First-principles data

Crystal, Space group, Case, Functional, Remark, Bond length C-C (the shortest at the defect) [Å]
C, Fd-3m, "interstitial C, charge -2, Cs symmetry", PBEsol at r2SCAN's lattice, the structure may be metastable in r2SCAN, 1.339